Calculated properties

With TASK on r²SCAN+rVV10 geometries, we obtain for a shorted capacitor of polar (Pca21) Hf0.5Zr0.5O2 (001) between Ti-ended TiN(111) electrodes (8 cation planes thick, ordered alloy, rock-salt TiN strained to fit the film, abrupt single-domain model, polarization counted from cubic fluorite, with 1/2 F added for each outermost cation at its top interface) (remark: not checked against measurements; sensitive to spin; such voltages were far off in lab checks, mostly with the wrong sign) a built-in bias from the top-minus-bottom electron barrier difference at zero electric displacement of 0.09 V.